DFT results

formula, symmetry, theory, result, experimental value
MnAl3, I4/mmm, r²SCAN, crystal density 3.92 g/cm3; energy above the lowest-energy combination of other phases 4 meV per atom; cohesive energy 3.72 eV atom⁻¹; electronic density of states at the Fermi level N(EF) 0.40 per eV per atom, MnAl3 (phase not stated): density = 3.896 g/cm³ (X-ray)
(001)-oriented MnGaGe surface, P4/nmm, r²SCAN, surface energy σ 1.09 J m-2, -